{"formula": "wurtzite AlN", "sg": "P63mc", "case": "As on Al's site, charge +1, spin 1/2, about Cs symmetry, nucleus: Al with 4 N at 1.88 to 1.90 Å, 8.01 Å from the atom with the most spin, mean of 2 alike", "xc": "r2SCAN on HSE06 geometries", "remark": "this charge is never the stable one; rough, as it's sensitive to the k-mesh; the isotropic part lacks core polarization", "isotropic ²⁷Al hyperfine coupling a [MHz]": 6.47, "axial ²⁷Al hyperfine coupling b (A∥ = a + 2b) [MHz]": 0.31}
{"formula": "theta-Al₂O₃", "sg": "C2/m", "case": "Mg_Al, charge +1, spin 1, on the Al site with 6 O at a mean 1.93 Å, about Cs symmetry, nucleus: Al with 6 O at 1.87 to 1.97 Å, 1.97 Å from the atom with the most spin, mean of 2 alike", "xc": "DD-PBE0 on HSE06 geometries", "remark": "the isotropic part lacks core polarization", "isotropic ²⁷Al hyperfine coupling a [MHz]": -7.69, "axial ²⁷Al hyperfine coupling b (A∥ = a + 2b) [MHz]": 0.63}